Calculated properties

Task: estimate the r2SCAN meta-GGA result for the recoil ejection of Si from the surface of Si(100)-2×1 fully covered by F-Si-Si-F dimers (Si pushed directly away from the surface along its normal, 4 Si-Si bonds holding it, 2.71 Å beneath the uppermost atom, 1.18 nm² cell at 0 K).
Answer: mean length of its Si-Si bonds to the surface (before the kick) 2.36 Å